DFT results

CaY4Bi5 in Immm was studied in r²SCAN+rVV10, where its CIE L* equals 64, its CIELAB a* (+ red, − green) equals 3, its b* value equals -5 and its metric chroma C*ab equals 6.
PdBiTe in Pmn2₁ was studied in r²SCAN+rVV10, where its CIE L* equals 81, its CIELAB a* (+ red, − green) equals -1, its b* value equals 2 and its metric chroma C*ab equals 2.